Simulation summary

formula  system  theory  remark  result
amorphous In-Zn oxide (In:Zn = 2:1)  In atom (bonded to 6 O; 3.93 Å from the defect) at an O vacancy (charge +2; the missing O was bonded to 4 In; nearest metals In at 2.4 Å, In at 2.4 Å, In at 2.7 Å, In at 2.9 Å and Zn at 3.6 Å)  LAK on r2SCAN geometries  such values missed their lab check, which had only other elements; a learned potential made the glass  ¹¹⁵In quadrupolar coupling constant C_Q -349 MHz
a-In-Ga-O (cation ratio In:Ga = 2:1)  In atom (bonded to 5 O at 2.07 to 2.22 Å), non-defective cell, melt-quench realization 3  r2SCAN  such values missed their lab check, which had only other elements; a learned potential made the glass  ¹¹⁵In quadrupolar coupling constant C_Q -161 MHz; quadrupole asymmetry parameter η 0.36